We ran r2SCAN on an O vacancy with added F near the Al2O3/GaN(0001) interface (1.1 Å into amorphous Al2O3 from interface 2 (N face, (000-1), of GaN)) (remark: one site in one model; a nearby site is lower; a lower state of another sort isn't counted; a lower structure may be missing; not checked against measurements) and found that its binding energy (BE) relative to gas-phase atomic F (EF − E_VBM = 0 in GaN, positive means bound) is 6.50 eV.

When an F-decorated As vacancy near the Al2O3 interface on the In-terminated InAs(001) surface (2.0 Å into the InAs from interface 1, its upper cation-terminated (001) face against Al2O3) is calculated with r2SCAN (remark: one site in one model; includes a wider rearrangement of the stack; the defect moves or rebonds away from this site; not checked against measurements), the fluorine binding energy (positive when bound, relative to the free atom) for a charge-conserving reaction at q = 0 is 4.56 eV.

When V_O+F near the SiO2/Si0.75Ge0.25(110) interface, with the Si0.75Ge0.25 strained to Si (depth in a-SiO2 = 0.3 Å, relative to interface 1) is calculated with HISS (remark: one site in one model; not checked against measurements), the fluorine binding energy (positive when bound, relative to the free atom) for a charge-conserving reaction at q = 0 is 3.93 eV, the binding energy (BE) relative to gas-phase atomic F (EF − E_VBM = 0 in Si0.75Ge0.25, positive means bound) is 4.82 eV, the energy gain on capture of a neutral F atom from vacuum (Fermi level at the centre of the Si0.75Ge0.25 gap, positive if exothermic) is 4.24 eV and the F binding energy relative to the gas-phase atom (positive when bound, electron chemical potential at the Si0.75Ge0.25 CBM) is 4.07 eV.

We ran HSE06 on oxygen vacancy with incorporated fluorine near the interface between amorphous Al2O3 and the amorphous In3GaZn2O8 beneath it (depth in a-In3GaZn2O8 = 6.7 Å, relative to interface 2) (remark: one site in one model; the defect moves or rebonds away from this site; a lower structure may be missing; includes a wider rearrangement of the stack; its depth differs with its charge; not checked against measurements) and found that its energy required to remove the F atom to a free atom, with the Fermi level at the VBM of amorphous In3GaZn2O8 is 1.82 eV, its energy gain on capture of a free F atom (positive if bound), Fermi level at the centre of the a-In3GaZn2O8 gap is 2.95 eV and its Eb(F) at EF = EC of a-In3GaZn2O8 (vs. free F atom, Eb > 0 means bound) is 4.08 eV.

When an F-decorated O vacancy near the interface of Al2O3 with 4H-SiC(0001) (0.8 Å from interface 1 on the amorphous Al2O3 side, Si-face (0001) 4H-SiC/Al2O3 interface) is calculated with HSE06 (remark: one site in one model; not checked against measurements), the fluorine binding energy (positive when bound, relative to the free atom) for a charge-conserving reaction at q = +1 is 6.69 eV.